We ran DFT (r2SCAN) on the Lu–Sn complex (Lu_{Hf}–Sn_{Hf}) in monoclinic HfO₂ (charge state -1) (remark: such values missed their lab check, which had only other elements) and found that its initial-state Hf 4f core-level shift ΔE_B with respect to the perfect crystal for the atom at 2.8 Å from the defect centre is -0.39 eV and its initial-state Hf 4f core-level shift ΔE_B with respect to the perfect crystal for the atom at 3.1 Å from the defect centre is -0.23 eV.
We ran hybrid DFT (HSE06) on the Hf–Sn complex (Hf_{Si}–Sn_{Si}) in α-quartz SiO₂ [No. 154] (charge -1, spin 1/2, about C1 symmetry, nucleus: O with 1 Si at 1.59 Å and 1 Sn at 1.99 Å, 1.99 Å from the atom with the most spin) (remark: a lower, rearranged state exists) and found that its ¹⁷O A-tensor eigenvalue of smallest magnitude is -40.6 MHz, its intermediate-magnitude principal value of the ¹⁷O hyperfine tensor is -40.9 MHz, its largest-magnitude principal value of the ¹⁷O hyperfine tensor is -69.4 MHz and its core spin-polarisation contribution to A_iso(¹⁷O) is 6.93 MHz.
When the reaction Cl* → Cl(g) (desorption of a radical) at a surface C atom on otherwise H-passivated C(110) diamond surface (co-adsorbed H on an adjacent C, slab supercell with 1.07 nm² surface area per side) is calculated with r2SCAN+rVV10, the d_C-Cl of the breaking bond, before rupture is 1.95 angstrom.
We ran optB88-vdW//rev-vdW-DF2 on the dissociation step cyclo[CH₂CH₂CHCHCH]_ads → CpH_ads + H_ads on the Mo₅Si₃(110) slab terminated by Si (remark: the same calculation in rev-vdW-DF2 missed its lab check) and found that its forward activation barrier from the adsorbed reactant is 0.61 eV.
When an O atom (bonded to 1 In and 2 Ga; 3.31 Å from the defect) at interstitial H (charge -1; as a hydroxyl; nearest metals Ga at 2.5 Å, Ga at 2.5 Å, Ga at 2.6 Å, Ga at 2.6 Å and Ga at 2.9 Å) in a-In-Ga-O (cation ratio In:Ga = 1:5) is calculated with LAK on r2SCAN geometries (remark: such values missed their lab check; a learned potential made the glass; metals trap two of the electrons, and in HSE06 such forms are almost never as stable as charge +1; includes a lasting rearrangement of the glass), the oxygen-17 quadrupolar coupling C_Q is 4.75 MHz.
When the Mn interstitial (Mnᵢ) in α-Ga₂O₃ [No. 167] is calculated with DD-RSH-CAM (remark: a lower state may be missing; less sure for a partly filled d or f shell; a charge may not be stable; an unsure finite-size correction; the carriers may be the host's own; the host's gap may be too wide; this method missed its lab check), the E(7+/4+) - E_VBM is 0.27 eV and the E_CBM - E(7+/4+) is 5.62 eV.
We ran hybrid DFT (HSE06) on nitrogen on the oxygen site near the interface of a-Al₂O₃ on a-InGaZnO₄ (2.5 Å from interface 1 on the amorphous InGaZnO₄ side) (remark: one site in one model; a metastable level; this method missed its lab check) and found that its E_t − E_v (0/-1), a-InGaZnO₄ is 1.51 eV.
We ran binary-encounter-Bethe (BEB) theory on G0W0 levels//ωB97X-D3(BJ) on gaseous SnMe3Cl (name: chlorotrimethyltin) (remark: not checked against measurements) and found that its rate coefficient for ionization by electron impact (Maxwell–Boltzmann distribution, k_BT_e = 2 eV) is 4e-16 m³/s, its rate coefficient for ionization by electron impact (Maxwell–Boltzmann distribution, k_BT_e = 3 eV) is 3.5e-15 m³/s, its rate coefficient for ionization by electron impact (Maxwell–Boltzmann distribution, k_BT_e = 5 eV) is 2.4e-14 m³/s and its rate coefficient for ionization by electron impact (Maxwell–Boltzmann distribution, k_BT_e = 10 eV) is 1.3e-13 m³/s.
When a Zn atom (bonded to 4 O; 3.57 Å from the defect) at an O vacancy holding two H (charge +2; as one H on metal and a hydroxyl; the missing O was bonded to 3 Ga; nearest metals Ga at 1.8 Å, Ga at 2.0 Å, Ga at 2.2 Å, Ga at 3.1 Å and Zn at 3.6 Å) in amorphous Ga-Zn oxide (Ga:Zn = 5:1) is calculated with LAK on r2SCAN geometries (remark: such values missed their lab check; a learned potential made the glass), the nuclear quadrupole coupling constant C_Q of ⁶⁷Zn is -25.6 MHz.
When the surface step HCl* + O* → OH* + Cl* on an Ru(0001) slab carrying 9.8 preadsorbed O atoms per nm² (surface cell area 1.02 nm²) is calculated with rev-vdW-DF2 (remark: not checked against measurements), the reaction energy for separately adsorbed reactants and products is -0.69 eV.
We ran optB88-vdW//rev-vdW-DF2 on the reaction Ni(CH2CHCH2)2(g) → Ni(s) + 4/3 CH3CHCH2(g) + C2H2(g) (remark: this method missed its lab check, putting depositions too far uphill) and found that its reaction energy (electronic) is 0.90 eV, its reaction Gibbs energy at 200 °C with all gaseous species at partial pressures of 1 bar is -0.26 eV, its reaction Gibbs energy at 300 °C with all gaseous species at partial pressures of 1 bar is -0.49 eV and its reaction Gibbs energy at 400 °C with all gaseous species at partial pressures of 1 bar is -0.71 eV.
When (Sr, Zr) co-substituted perovskite CaTiO₃ (4 Sr on Ca sites and 4 Zr on Ti sites per 8 formula units) (one special quasirandom structure, stress-free, space group P1, pseudo-cubic axes ordered a ≤ b ≤ c) is calculated with r2SCAN+rVV10 (remark: not checked against measurements; the perovskite cell's tilts and polarity may come from its cation order), the maximum lattice angle deviation from 90° is 0.1 deg.
When a Ca-for-Sn substitution (Ca_{Sn}) in tetragonal rutile SnO₂ (net spin moment: 1 μB for charge -1, 0 μB for charge -2) is calculated with DFT (r2SCAN) (remark: such values missed their lab check), the reorganization energy in charge state -1, from the optimized geometry of charge state -2 is 0.33 eV, the Huang–Rhys factor in charge state -1, starting from the geometry of charge state -2 is 5.2, the ħΩ (charge -1, -1/-2 configuration coordinate) is 29 meV, the reorganization energy in charge state -2, from the optimized geometry of charge state -1 is 0.35 eV, the Huang–Rhys factor in charge state -2, starting from the geometry of charge state -1 is 5.6 and the ħΩ (charge -2, -1/-2 configuration coordinate) is 35 meV.
When a single Sn adatom on Cu(111) is calculated with r2SCAN+rVV10, the shortest distance to an Cu atom at the most stable adsorption site is 2.58 angstrom, the vertical distance above the outermost atom of the clean surface, at the minimum-energy site is 2.09 angstrom, the net Bader charge at the lowest-energy adsorption site is 0.37 e, the magnitude of the Hirshfeld atomic spin population N↑ − N↓ of the adatom at the minimum-energy site is 0.00 μ_B and the E(hcp) − E(fcc) is 0.038 eV.
When the N interstitial (Nᵢ) in cubic La₂O₃ is calculated with DFT (r2SCAN) (remark: the spin is unsure; a lower state may be missing), the on-site magnetic moment of N in the 0 charge state, integrated over the PAW sphere is 0.43 μ_B.
When detachment of the CCHCHCHCH ring from Rh(cyclo[CCHCHCHCH])* on Rh(100), with both the ring and Rh remaining adsorbed is calculated with harmonic transition-state theory on RPBE//rev-vdW-DF2 (remark: the saddle has no imaginary mode on a rigid slab), the log10 of the backward rate constant in site⁻¹ s⁻¹ at 300 °C and unit coverages is 11.7.